DFT results

At the r2SCAN+rVV10 level, the band of the Si-O stretch of O bonded to Hf and Si (mixed with the bend of OH bonded to Hf and Si; one mode per cell) at the reacting site after the step O-HfCl3* + Me2NNH2 → O-HfCl2(NHNMe2)* + HCl (earlier: HfCl4 binds at O-H and loses Cl as HCl) on alpha-cristobalite SiO2 (101) surface carrying 4.9 × 10¹⁴ single silanols/cm² (cell area 1.6 nm²) (remark: such values missed their lab check in r2SCAN+rVV10; the product may have lower forms) shows a harmonic vibrational frequency of 1060 cm^-1 and a harmonic wavenumber ν̃ of the deuterated analogue (D instead of H) of 1051 cm^-1.
At the HSE06 at r2SCAN's lattice level, the beryllium–hydrogen complex (Be_B–H_i) in zinc-blende BN (charge 0, Cs symmetry, local vibrational mode: the 2nd highest of 2, a bend or wag of H across its bond to N) shows a harmonic frequency of 1721 cm^-1.